Computed values

monoclinic PtPdTe2Se2 in Pm, P atom occupying a Te lattice site (next to 2 Pd and 1 Pt), substituted fraction x = 1/8 by DFT (PBE) => substitution energy 0.46 eV
hexagonal RhB (rhodium monoboride) in P63/mmc, C atom occupying a B lattice site, substituted fraction x = 1/16 by DFT (PBEsol) (remark: doubtful) => substitution energy 2.66 eV
orthorhombic TiTaNbAl9 in Fmm2, Cd atom occupying an Al lattice site (next to 8 Al, 1 Nb, 1 Ta and 2 Ti), substituted fraction x = 1/27 by revPBE (remark: doubtful: it includes the strain energy of another functional's geometry) => substitution energy 1.29 eV
Ir2P in Fm-3m, Sb substituting for P, 1 in 8 by optB88-vdW (remark: doubtful: it includes the strain energy of another functional's geometry) => substitution energy 2.88 eV
orthorhombic TaNb3P4 in Pmm2, Zr atom occupying a Nb lattice site (site 3 of 3), -1.2% biaxial strain in the (010) plane ({100} in the parent tetragonal cell), 1/12 doping by DFT (PBEsol) => substitution energy -0.06 eV
In2GaP3 in P3m1, Ge substituting for In (site 2 of 2), 1 in 8 by DFT-LDA (remark: doubtful) => substitution energy 0.94 eV
Pt2Ni2SiGe3 in Pm, Zn substituting for Pt (next to 5 Ge, 4 Ni and 1 Si), 1 in 8 by PET-OMat-S (machine-learned potential) => substitution energy 1.64 eV
rhombohedral NaLaO2 (sodium lanthanum oxide) in R-3m, Li atom occupying a Na lattice site, substituted fraction x = 1/7 by PET-OMat-S+D3(BJ) (machine-learned potential) => substitution energy -0.04 eV
WMoAl10 in P312, Sn substituting for Al (site 5 of 5), 1 in 30 by DFT (PBEsol) (remark: doubtful: it includes the strain energy of another functional's geometry) => substitution energy 0.96 eV
Ge2Si in I-4m2, Sb substituting for Ge (next to 4 Ge), 1 in 20 by DFT (PBEsol) => substitution energy 0.88 eV
tetragonal KNaTa2O6 in P4/mmm, Cl atom occupying an O lattice site (4-fold site), substituted fraction x = 1/24 by DFT (r2SCAN) (remark: doubtful: it includes the strain energy of another functional's geometry) => substitution energy 3.99 eV
cubic Cs2SeBr6 (cesium hexabromoselenate(IV)) in Fm-3m, Ca atom occupying a Cs lattice site, substituted fraction x = 1/8 by DFT (r2SCAN) (remark: doubtful) => substitution energy -0.20 eV